[transition-state theory on r2SCAN+rVV10] amorphous Si3N4, surface groups: 4.3 NH2/nm² + 4.3 NH/nm², reaction [C5H7O2]* + Ru(cymene)(chd) → [C5H7O2]Ru(cymene)* + chd (Ru(cymene)(chd) = (1,3-cyclohexadiene)(p-cymene)ruthenium) at a full inhibitor layer of acetylacetone (enol) (bound by Hacac + NH2* → C5H7O2* + NH3; 3.4 per nm²), 1.16 nm² supercell, gas pressure 10 Pa (remark: not checked against measurements; its edge-sharing tetrahedra may be unusually reactive; no saddle was found; one patch of a glass that a learned potential made; the products lie above the transition state; the slab has a lower form; with estimated vibrations): log10 of the fraction of impinging molecules that react at 250 °C = -24.8
[transition-state theory on optB88-vdW//r2SCAN+rVV10] hydroxylated monoclinic ZrO2(-111) with 4.5 bridging OH nm⁻², reaction O-H* + HfCl4 → O-HfCl3* + HCl at a full inhibitor layer of trimethoxy(propyl)silane (bound by Si(nPr)(OMe)3 + H* → SiC5H13O2* + CH4O; 2.3 per nm²), less one molecule per cell,, 1.33 nm² supercell, gas pressure 10 Pa (remark: not checked against measurements; no saddle was found; the products lie above the transition state; with estimated vibrations): log10 of the fraction of impinging molecules that react at 250 °C = 0.0